Simulation summary

## Li2ReBr5Cl (P1, No. 1)
HSE06 results
remark: not the ground state
highest spin moment of any atom: 2.171 μB

## VGeO4 (I-4, No. 82), -3% axial strain along [001] at fixed cross-section
HISS results
highest spin moment of any atom: 0.799 μB
strain energy per atom: 3.210 meV per atom
uniaxial normal stress (compression negative): -1.821 GPa

## CuMn2As2O8 (P-1, No. 2), lattice parameters set to CuZn2As2O8 values
mTASK results
highest spin moment of any atom: 4.662 μB

## Ba2OsBiO6 (R-3)
B3LYP results
remark: not the ground state
highest spin moment of any atom: 1.687 μB